Task: estimate the LDA result for cubic Ca-Ag-In compound CaAg2In (Fm-3m) (remark: doubtful).
Answer: mean Fermi velocity 7.946 10⁵ m/s

Task: estimate the mBEEF result for trigonal BaLaCu2As2 (barium lanthanum copper arsenide) (P-3m1) (remark: doubtful: it includes the strain energy of another functional's geometry).
Answer: formation energy -0.95 eV/atom